DFT results

Q: What does r2SCAN+rVV10 give for monoclinic AgLiKCl$_{3}$ [P2$_{1}$/m, No. 11]?
A: The hole mass (along b) is 2.0 m_e.

Task: estimate the r2SCAN+rVV10 result for monoclinic Hg$_{3}$K$_{2}$Si$_{2}$S$_{8}$ [C2, No. 5].
Answer: hole mass (at 16° from [10−1]) 0.59 m_e, hole mass (along b) 0.82 m_e and hole mass (at 16° from [101]) 1.3 m_e